r2SCAN meta-GGA gives the (100) surface of Ca2Cu2Ga (Immm) a WF of 2.13 eV. r2SCAN meta-GGA predicts that Sc3HfOs8(01-13) surface (P3m1, trigonal) has a surface energy γ of 2.62 J m-2. r2SCAN meta-GGA predicts that the (001) surface of CsSc3Pt2Sn (I4/mmm) has a WF of 1.21 eV. r2SCAN meta-GGA predicts that Ti2PbO (Cmcm, orthorhombic) has a net magnetization of 0.07 μ_B/atom.